Calculated properties

r2SCAN+U predicts that K3Na3CoF8 (space group R-3m) has a distance to the next valence band of its spin of 0.00 eV and a distance to the valence top of the other spin of 0.81 eV.
DFT-r2SCAN gives tetragonal intermetallic RbAu₄Ga₄ (space group I4/m) a permittivity at 633 nm (ε1) of 2.1 and a permittivity at 633 nm (ε2) of 32.
DFT-r2SCAN gives orthorhombic intermetallic Pd₃Pt₄Sn (space group Pmma) a resistivity times mean free path along worst axis of 14.7 ×10⁻¹⁶ Ω m².
DFT-r2SCAN gives orthorhombic intermetallic Sc₂MgZn₈ (space group Immm) a mean Bader basin volume (Sc) of 11.5 Å³, a mean Bader basin volume (Mg) of 7.2 Å³ and a mean Bader basin volume (Zn) of 19.0 Å³.
r2SCAN+U gives orthorhombic copper nickel tin oxide (CuNiSnO₄) (space group Imma) a nearest neighbours (Cu–O) of 1.93 Å, a nearest neighbours (Sn–O) of 2.06 Å and a nearest neighbours (Ni–O) of 2.08 Å.
r2SCAN+rVV10 gives monoclinic Na₃SiTe₃ (space group P2₁/c) a mean Bader charge (Na) of 0.85 e, a mean Bader charge (Si) of 0.76 e and a mean Bader charge (Te) of -1.10 e.
r2SCAN+U predicts that monoclinic magnesium vanadium oxide (MgV₄O₈) (space group Pm) has an other spins edge below the valence band top of 2.38 eV and an other spins edge above the conduction band bottom of 1.09 eV.
r2SCAN+U predicts that monoclinic rubidium zinc neptunium oxide (Rb₂ZnNp₃O₁₂) (space group C2/m) has a mean Bader basin volume (Rb) of 31.3 Å³, a mean Bader basin volume (Zn) of 8.5 Å³, a mean Bader basin volume (Np) of 13.6 Å³ and a mean Bader basin volume (O) of 16.3 Å³.